Computed values

compound	symmetry	system	method	remark	surface energy [J/m²]
tetragonal MgZr₅Zn₄ (101) surface	P4/mmm, No. 123	13.0 Å thick film	GGA-PBEsol	-	1.79
monoclinic Ti₂Nb₃N₅ (001) surface	C2/m, No. 12	14.5 Å thick film	HSE	doubtful: it includes the strain energy of another functional's geometry	1.85
trigonal MgPbSnSe₃ (11-20) surface	P3m1, No. 156	8.3 Å thick film	revTPSS	doubtful: it includes the strain energy of another functional's geometry	0.33
trigonal IrCo (10-11) surface	P-3m1, No. 164	6.6 Å thick film	r²SCAN	-	2.77
Mg4NiCu2	R-3m	(0001) surface, 21.0 Å film	OFR2	doubtful: it includes the strain energy of another functional's geometry	0.89
LaTaO4	I41/a	(101) surface, 9.7 Å film	r²SCAN	-	1.05
orthorhombic Hf₂ZrTiN₂ (010) surface	Amm2, No. 38	7.5 Å thick film	GGA-PBEsol	-	2.50
hexagonal CaSb (10-10) surface	P6₃/mmc, No. 194	12.3 Å thick film	revTPSS	doubtful: it includes the strain energy of another functional's geometry	0.46
tetragonal GaAl₄As₃Sb₂ (100) surface	I-4m2, No. 119	4.2 Å thick film	GGA-PBEsol	-	0.58
orthorhombic La₃Ir (100) surface	Pnma, No. 62	7.3 Å thick film	r2SCAN+D3(BJ)	-	1.13
tetragonal Ta₄GaB (101) surface	P4/mcc, No. 124	9.6 Å thick film	SOGGA	doubtful: it includes the strain energy of another functional's geometry	3.29
rhombohedral Pt₂CuIn₄ (10-11) surface	R-3m, No. 166	7.4 Å thick film	r2SCAN+SOC	doubtful: it includes the strain energy of another functional's geometry	0.82
cubic Ti₂NbIn (110) surface	Fm-3m, No. 225	6.9 Å thick film	HSE	doubtful: it includes the strain energy of another functional's geometry	1.95
tetragonal Fe₅Co₃ (100) surface	I4/mmm, No. 139	4.0 Å thick film	GGA-PBEsol	-	2.71
monoclinic Tl₂RuCl₂Br₄ (001) surface	C2/m, No. 12	17.5 Å thick film	r²SCAN	-	0.09
Ca5Au2	C2/c	(001) surface, 11.4 Å film	HSE	doubtful: it includes the strain energy of another functional's geometry	0.61
orthorhombic Cd₃Zn₂S₅ (100) surface	Imm2, No. 44	4.0 Å thick film	PET-OMat-S (machine-learned potential)	-	0.28
cubic Cr₄SnS₈ (001) surface	F-43m, No. 216	15.0 Å thick film	GGA-PBEsol	-	0.34
MgLuAlO4	R3m	(11-20) surface, 8.4 Å film	GGA-PBEsol	-	1.22
orthorhombic Pd₈Zn₂As (001) surface	Immm, No. 71	13.2 Å thick film	r²SCAN	-	1.42
monoclinic CrPd₂Au₆ (001) surface	C2/m, No. 12	12.1 Å thick film	r²SCAN	not the ground state	1.25
orthorhombic Hf₂B₃ (100) surface	Cmcm, No. 63	6.9 Å thick film	HSEsol	doubtful: it includes the strain energy of another functional's geometry	3.95
Nb4Mo3Cr	P4/mmm	(110) surface, 9.0 Å film	r²SCAN	doubtful: it includes the strain energy of another functional's geometry	2.63
tetragonal NaPoSe₂ (101) surface	I4₁/amd, No. 141	10.7 Å thick film	PET-MAD-S 1.6 (machine-learned potential)	-	0.28
trigonal PtSbSe (11-20) surface	P3m1, No. 156	3.9 Å thick film	HSE	doubtful: it includes the strain energy of another functional's geometry	0.51
orthorhombic YHfNi₂Al₄ (010) surface	Amm2, No. 38	8.1 Å thick film	HSE	doubtful: it includes the strain energy of another functional's geometry	1.91
tetragonal Ti₅Au₂Al (100) surface	I4/mmm, No. 139	8.0 Å thick film	HSEsol	doubtful: it includes the strain energy of another functional's geometry	1.98
rhombohedral InAl₄N₂P₃ (11-20) surface	R3m, No. 160	3.6 Å thick film	GGA-PBEsol	-	0.58
tetragonal LaCuAuGe₂ (100) surface	I-4m2, No. 119	4.3 Å thick film	SevenNet-0 (machine-learned potential)	-	0.79
rhombohedral Mn₃Fe₂Co₂ (11-20) surface	R-3m, No. 166	3.6 Å thick film	MACE-MPA-0 (machine-learned potential)	-	2.44
tetragonal BaFeRhP₂ (100) surface	I-4m2, No. 119	5.8 Å thick film	GGA-PBEsol	-	1.49
cubic ScHfIrCo (110) surface	F-43m, No. 216	6.7 Å thick film	PET-OMat-S (machine-learned potential)	-	1.67